amorphous oxide of Ga and Zn in the atomic ratio 1:5, Zn atom (bonded to 4 O at 1.91 to 2.10 Å), no defects, quench #6 by DFT (r2SCAN) (remark: such values missed their lab check; a learned potential made the glass) -> electric quadrupole interaction constant C_Q(⁶⁷Zn) 19.0 MHz, EFG asymmetry parameter η 0.77
amorphous oxide of In and Zn in the atomic ratio 1:2, Zn atom (bonded to 4 O; 3.68 Å from the defect) at an O vacancy holding two H (charge 0; as two H on metals; the missing O was bonded to 1 In and 3 Zn; nearest metals Zn at 1.8 Å, In at 1.8 Å, Zn at 2.2 Å, Zn at 2.7 Å and In at 3.2 Å) by DFT (r2SCAN) (remark: such values missed their lab check; a learned potential made the glass) -> electric quadrupole interaction constant C_Q(⁶⁷Zn) -19.3 MHz, EFG asymmetry parameter η 0.23
amorphous Ga-Zn oxide (Ga:Zn = 1:2), Zn atom (neighbours O at 1.99, 1.99, 2.01, 2.02 and 2.32 Å; nearest metal Zn at 3.02 Å; 2.21 Å from the defect) at interstitial H (charge +1; as a hydroxyl; nearest metals Zn at 2.2 Å, Ga at 2.5 Å, Zn at 2.5 Å, Zn at 2.9 Å and Ga at 3.0 Å) by LAK on r²SCAN geometries (remark: such values missed their lab check; a learned potential made the glass) -> electric quadrupole interaction constant C_Q(⁶⁷Zn) -7.9 MHz, EFG asymmetry parameter η 0.37
amorphous In-Ga-Zn oxide (In:Ga:Zn = 2:1:3), Zn atom (bonded to 4 O; 3.81 Å from the defect) at an O vacancy (charge 0; the missing O was bonded to 2 In, 1 Ga and 1 Zn; nearest metals In at 2.3 Å, In at 2.4 Å, Zn at 2.5 Å, Ga at 3.0 Å and Zn at 3.2 Å) by LAK on r²SCAN geometries (remark: such values missed their lab check; a learned potential made the glass; the sign means little, as η is near 1) -> electric quadrupole interaction constant C_Q(⁶⁷Zn) 19.6 MHz